Computed values

At the DFT-LDA level, the Bi(Sn) defect in TiSn2Se6 (#164) (1 out of 8) shows a calculated energy separation between the highest filled and lowest empty states of 0.000 eV.
According to DFT (PBEsol), Si substituting for As (site 2 of 6) in InGa5As6 (Pm) (1 in 24) has a calculated energy separation between the highest filled and lowest empty states of 0.000 eV.
At the DFT (PBE) level, ordered Mg0.2Hg0.8S (#119) shows a calculated energy separation between the highest filled and lowest empty states of 0.119 eV.
At the DFT-LDA level, a neutral Sc vacancy (next to 3 Se and 3 Te) in a sheet of BiSc3Se2Te3S (20-atom cell) shows a calculated energy separation between the highest filled and lowest empty states of 0.000 eV.